| Formula | Symmetry | Theory | Remark | Result |
|---|---|---|---|---|
| AuGa5Te8 | C2, monoclinic | r²SCAN+rVV10 | - | minimum gallium–tellurium bond distance d_min 2.58 Å; minimum gold–tellurium bond distance d_min 2.70 Å |
| Fr2PtH2 | I4/mmm, tetragonal | r²SCAN+rVV10 shifted to the HSE06 gap | - | calculated onset–gap separation (E_onset − E_gap) 0.03 eV; lowest photon energy with direct absorption coefficient α_dir ≥ 10 μm⁻¹ 2.21 eV; direct absorption coefficient at 589 nm 4.0 per μm; theoretical maximum power conversion efficiency of a 0.5 μm thick solar cell from direct absorption 20.8 % |
| TiNiPdAu | I-4m2, tetragonal | r²SCAN | - | average Bader volume per Ti atom 9.5 Å3; average Bader volume per Ni atom 12.6 Å3; average Bader volume per Pd atom 16.5 Å3; average Bader volume per Au atom 18.8 Å3 |
| K2LiTbCl6 | P21/c | r²SCAN+rVV10 shifted to the HSE06 gap | 4f levels left out | lowest photon energy with direct absorption coefficient α_dir ≥ 1 μm⁻¹ 6.80 eV; calculated onset–gap separation (E_onset − E_gap) 0.03 eV; lowest photon energy with direct absorption coefficient α_dir ≥ 10 μm⁻¹ 6.87 eV; direct absorption coefficient at 589 nm 0.00 per μm; theoretical maximum power conversion efficiency of a 0.5 μm thick solar cell from direct absorption 0.0 % |
| Y3Cu2Zn9 | Immm, orthorhombic | r²SCAN | - | interband contribution to ε_2 at 3 eV 9.1; interband contribution to ε_2 at 5 eV 7.7 |
| LiSrMgSn2 | I-4m2, tetragonal | r²SCAN | - | λ_dip (reflectance) 420 nm; reflectance R(λ_dip) 40 % |
| Ti4RhC2Se | P-6m2, hexagonal | r²SCAN | - | Ti 3d projected DOS at the Fermi level (states/eV per Ti atom) 0.40; Rh 4d projected DOS at the Fermi level (states/eV per Rh atom) 0.40; C 2p projected DOS at the Fermi level (states/eV per C atom) 0.036; Se 4p projected DOS at the Fermi level (states/eV per Se atom) 0.029 |
| ScHf3C4 | P2/c, monoclinic | r²SCAN | - | average Bader volume per Sc atom 9.1 Å3; average Bader volume per Hf atom 11.2 Å3; average Bader volume per C atom 14.4 Å3 |
| Fe6NiPt5 | Immm, orthorhombic | r²SCAN | - | second-order elastic constant C44 100 GPa; second-order elastic constant C55 138 GPa; second-order elastic constant C66 103 GPa |
| Ca2MgO3 | Immm | r²SCAN | - | E_hull 94 meV/atom; atomization energy per atom 5.44 eV atom⁻¹; D_calc 3.42 g/cc |
| Sr2PtCu3 | Pmm2, orthorhombic | r²SCAN | - | 5d orbital population per Pt atom (occupied states) 9.5; centroid of the occupied Pt 5d PDOS (E_F = 0) -2.85 eV; 3d orbital population per Cu atom (occupied states) 9.8; centroid of the occupied Cu 3d PDOS (E_F = 0) -2.76 eV |
| C30H10Eu4O26 | P-1, triclinic | r²SCAN+rVV10 | - | hole eff. mass (a direction) 2.5 m0; hole effective mass along a direction 22° from [01−1] 37 m0 |